formula & space group & system & functional & remark & result \\
\hline
SrPtGa & P63/mmc & Hg substituting for Ga, 1 in 8 & DFT (r2SCAN) & - & density of electronic states g(E) within roughly 0.4 eV on either side of the Fermi level 0.525 states/eV per atom \\
C15 NbCr$_2$ & - & - & vdW-DF-cx & - & density of electronic states g(E) within roughly 0.4 eV on either side of the Fermi level 1.133 states/eV per atom \\
CuAu-I-type PtMn & - & iridium atom occupying a platinum lattice site, 1 of 16 replaced & DFT (r2SCAN) & doubtful: the run may have ended in a false, metastable or unconverged electronic or spin state & density of electronic states g(E) within roughly 0.4 eV on either side of the Fermi level 0.385 states/eV per atom; max. atomic spin moment m$_s$ 4.105 μB \\
GeSiCSn & Pm, #6 & neutral vacancy on the carbon sublattice (next to 1 Si), cell size N$_{atoms}$ = 32 & r2SCAN+SOC & - & density of electronic states g(E) within roughly 0.4 eV on either side of the Fermi level 0.164 states/eV per atom \\
Ba$_3$Au$_4$Cu$_2$ & C2/m, #12 & lithium atom occupying a copper lattice site, 1 of 6 replaced & DFT (r2SCAN) & - & density of electronic states g(E) within roughly 0.4 eV on either side of the Fermi level 0.423 states/eV per atom \\
YScCSe & P6$_3$mc, #186 & neutral yttrium interstitial, cell size N$_{atoms}$ = 32 & HSE12 & - & density of electronic states g(E) within roughly 0.4 eV on either side of the Fermi level 0.212 states/eV per atom \\
MgPtSn & F-43m & - & rMS-RPBEl & - & density of electronic states g(E) within roughly 0.4 eV on either side of the Fermi level 0.424 states/eV per atom \\
CuInO$_3$ & R3m, #160 & fluorine atom occupying an oxygen lattice site (site 3 of 3), 1 of 21 replaced & hybrid DFT (HSE06) & - & density of electronic states g(E) within roughly 0.4 eV on either side of the Fermi level 0.137 states/eV per atom \\
Zr$_5$Pb$_3$P & P6$_3$/mcm, #193 & - & hybrid DFT (HSE06) & - & density of electronic states g(E) within roughly 0.4 eV on either side of the Fermi level 0.431 states/eV per atom \\
α-Sn & Fd-3m, #227 & substitutional lutetium, 12.5% Lu substitution & hybrid DFT (HSE06) & - & density of electronic states g(E) within roughly 0.4 eV on either side of the Fermi level 0.641 states/eV per atom \\
NiCu$_2$ & P-3m1, #164 & - & DFT (r2SCAN) & - & density of electronic states g(E) within roughly 0.4 eV on either side of the Fermi level 0.645 states/eV per atom \\
B19 TiPd & - & hafnium atom occupying a titanium lattice site, 1 of 16 replaced & DFT (r2SCAN) & - & density of electronic states g(E) within roughly 0.4 eV on either side of the Fermi level 1.048 states/eV per atom \\
Ag$_3$InGa$_3$ & P6$_3$/mmc, #194 & - & SG4 & - & density of electronic states g(E) within roughly 0.4 eV on either side of the Fermi level 0.412 states/eV per atom \\
Zr2PdCu3In2 & P-4m2 & - & N12 & - & density of electronic states g(E) within roughly 0.4 eV on either side of the Fermi level 0.296 states/eV per atom \\
T2-Ta$_5$B$_2$Si & - & neutral boron on the silicon site, cell size N$_{atoms}$ = 32 & DFT (PBEsol) & - & density of electronic states g(E) within roughly 0.4 eV on either side of the Fermi level 0.396 states/eV per atom \\
Ti$_2$ZnN MAX phase & - & arsenic atom occupying a nitrogen lattice site, 1 of 8 replaced & vdW-DF-cx & - & density of electronic states g(E) within roughly 0.4 eV on either side of the Fermi level 0.584 states/eV per atom \\